Simulation summary

crystal & symmetry & system & method & remark & magnetic moment [μB/atom] & experimental value \\
\hline
RuCo2Cu & C2/m & - & PBEsol & not the ground state & 0.63 & - \\
CoPt & P-6m2 & on the lattice of CoCu & PBE & - & 1.01 & unstrained CoPt (L1_0, P4/mmm): saturation moment per atom = 0.95 μB (sample only partially ordered, neutron diffraction) \\
CuPdCoFe & Pmmm & (001) biaxial strain, ε = -1.5% & LAK & - & 1.33 & - \\
NiMnB3O7 & Cmme & - & PBE+U & - & 0.50 & - \\